Simulation summary

Formula, Symmetry, System, Method, Remark, Result
tetragonal rutile SnO2, -, "C_O, q = -1, spin 1/2, defects at 1×10²⁶ m⁻³, phonon-electron scattering omitted, mean over crystal directions", r2SCAN + T-matrix and Boltzmann transport, this method missed its lab check on dopants that give free carriers; the defect's scattering is probably a little low; leaves out scattering by the defect's spin or reorientation, phonon thermal conductivity at 300 K with defect-induced force-constant changes but no mass difference 42.6 W/m·K
"Ba,W co-doped antipolar orthorhombic Pbca HfO2 with 6.25% Ba and 6.25% W on the cation sites", -, "fully relaxed, single Hf28Ba2W2O64 SQS", PBEsol, not checked against measurements, E − E_Pca2_1 -11.4 meV per formula unit
bare α-Al2O3(0001), -, "reaction SiH4 → SiH3* + H* (dissociative adsorption), lateral cell size 1.37 nm²", RPBE//r2SCAN+rVV10, not checked against measurements, "initial-state adsorption energy ΔE_ads (negative if energetically favourable) -0.03 eV; reaction energy from infinitely separated reactants to the product, best site found -0.36 eV"
amorphous phase of In-Ga-Zn-O with 2:3:1 cation stoichiometry, -, "O atom (bonded to 1 In and 2 Ga; to 3 Ga without the defect; 2.46 Å from the defect) at interstitial H (charge -1; as a hydroxyl; nearest metals Ga at 2.4 Å, Ga at 2.5 Å, In at 2.6 Å, Ga at 2.7 Å and In at 2.9 Å)", r2SCAN, "such values missed their lab check; a learned potential made the glass; it may ionize in a larger cell; metals trap two of the electrons, and in HSE06 such forms are almost never as stable as charge +1", ¹⁷O quadrupolar coupling constant C_Q 5.36 MHz; electric-field-gradient (EFG) asymmetry η 0.18
amorphous phase of In-Ga-Zn-O with 1:2:1 cation stoichiometry, -, "O atom (bonded to 2 Ga and 1 Zn; 3.13 Å from the defect) at an O vacancy holding two H (charge +2; as one H on metal and a hydroxyl; the missing O was bonded to 2 In, 1 Ga and 1 Zn; nearest metals Zn at 2.0 Å, In at 2.2 Å, In at 2.3 Å, Ga at 2.5 Å and In at 3.4 Å)", HSE06 on r2SCAN geometries, such values missed their lab check; a learned potential made the glass, ¹⁷O quadrupolar coupling constant C_Q 4.94 MHz
reaction Ru(cymene)(chd)(g) + 5 CH3CH(CH3)OH(g) → Ru(s) + 5 CH3C(CH3)O(g) + 8 C2H4(g), -, "chd: 1,3-cyclohexadiene, cymene: p-cymene", ωB97M(2) with measured sublimation enthalpies, the same calculation in ωB97M-V missed its lab check, "change in enthalpy on reaction, ΔH, at 298 K 6.68 eV"
OH-terminated α-cristobalite SiO2(101) with 4.9 single Si-OH groups per nm², -, "band of the Hf-O stretch of O bonded to Hf and Ta (one mode per cell) at the reacting site after the step Ta-O-H* + HfCl4 → Ta-O-HfCl3* + HCl (earlier: TaCl5 binds at O-H and loses Cl as HCl, then H2O replaces the grafted group's Cl with OH, releasing HCl (four times)), A_cell = 1.6 nm²", rev-vdW-DF2, such values missed their lab check in r2SCAN+rVV10; the product may have lower forms, harmonic frequency 599 cm^-1
TiSi2, "Cmcm, No. 63", "S_i, ground-state configuration, S adjacent to 3 Si and 2 Ti, for H2S reacting to give dissolved S and free H2", r2SCAN, not checked against measurements, heat of solution without zero-point correction 5.11 eV; E_sol (with ZPE) 5.05 eV
Cu on the Si site at the coincidence interface between tetragonal MoSi2(110) and N-terminated TiN(111), -, "0.71 nm² of interface per solute atom, surface cell ratio 4:9, relative rotation 0.1°, residual TiN strain 0.9% / 0.6%", PBEsol, "the same calculation in r2SCAN missed its lab check; an idealized interface, with no sites tried inside the TiN; the fracture surfaces are metastable", "free-surface minus interface segregation energy per solute atom (Rice-Wang, negative = embrittling), with the solute on the MoSi2 fracture surface -0.81 eV"
SiO2 on the polar faces of GaN, -, N atom (bonded to 1 Ge at 1.79 Å and 3 Ga at 1.97 to 2.01 Å; bonded to the added Ge; 1.6 Å into the GaN from the interface at the Ga face (0001) of GaN) at a Ga dangling bond (backed by three N) with Ge in place of the Ga (charge +2; 1.2 Å into the GaN from the interface at the Ga face (0001) of GaN) in a stack, PBEsol ΔSCF on HSE06 geometries, atoms' shifts narrowly missed their lab check; one small model of the interface, "N 1s CLS vs. the same atom with the defect absent 1.91 eV; initial-state contribution to the N 1s core-level shift relative to the same atom without the defect 2.07 eV; N 1s chemical shift due to final-state effects, relative to the same atom in the defect-free system -0.16 eV"
rutile GeO2, "P4_2/mnm, No. 136", "nearest-neighbor Al_Ge–N_O pair, charge +1, spin 1/2, about C1 symmetry, nucleus: O with 2 Ge at 1.85 to 1.87 Å and 1 Al at 1.92 Å, 2.39 Å from the atom with the most spin", r2SCAN on HSE06 geometries, this charge is never the stable one; in a test radical the isotropic part was over 25% off the all-electron value, isotropic hyperfine interaction with the oxygen-17 nucleus -14.3 MHz; anisotropic part b of the ¹⁷O hyperfine interaction (A∥ = a_iso + 2b) -14.1 MHz
fluorite CaF2, -, "Ge_i migration, path: the lowest for long-range travel, charge +2", PBEsol, depends on the cell's size; not checked against measurements, "ΔP_min, lowest principal value of the transition-state elastic dipole tensor less the orientational average of the ground-state one (P > 0 for expansion) 2.2 eV; ΔP_2 (ΔP_1 ≤ ΔP_2 ≤ ΔP_3), principal values of the saddle-point elastic dipole minus the orientation-averaged ground-state dipole, positive = expansive 11.5 eV; largest principal value of the saddle-point elastic dipole tensor relative to the orientationally averaged ground-state dipole tensor (positive for lattice expansion) 13.8 eV"
CH2 on PF3-precovered Mo(110) (3.6 PF3/nm²), -, lateral cell area: 1.12 nm², optB88-vdW//rev-vdW-DF2, the same calculation in rev-vdW-DF2 missed its lab check on clean surfaces, "reaction energy of formation from gaseous CH4 and gaseous H2 0.19 eV; E_ads − E_ads(clean surface), positive if weaker -0.12 eV"
a single Na adatom on monolayer 1T-HfS2, -, -, rev-vdW-DF2, the same calculation in r2SCAN+rVV10 missed its lab check on metal adatoms, "adatom adsorption energy E_ads (gas-phase atom as zero, negative if bound) -2.305 eV"
Si(001)-2×1 with all other surface sites capped by H, -, "band of the O-H stretch of OH bonded to Si (one mode per cell) at the reacting site after the step H2O(g) → OH* + H* (at the two atoms of one dimer (bare Si and bare Ge)), A_cell = 2.4 nm²", r2SCAN+rVV10, the product may have lower forms, harmonic frequency 3813 cm^-1; 0→1 transition wavenumber (Morse oscillator estimate) 3624 cm^-1; harmonic band position after H → D exchange 2776 cm^-1
hydrolysis of the Sc–N bond in the ScN cluster model Sc(OH)F(H2O)-NHSc(OH)2(H2O) by H2O in aqueous solution, -, "hydrolysis in pure water, 3 additional explicit water molecules", LC-ωPBE-D3(BJ)/SMD//B3LYP-D4, "this method missed its lab check; includes the metal's uptake of water; the metal may hold too few waters; forms with a further bridge, which can be much lower, were left out", "reactant-complex free energy at 25 °C, referenced to the free reactants -67.8 kJ mol⁻¹; G_rel(TS) referenced to separated reactants, Sc-N bond cleavage plus H transfer, 25 °C -11.4 kJ mol⁻¹; G(product complex) − G(separated reactants) at 25 °C -130.5 kJ mol⁻¹"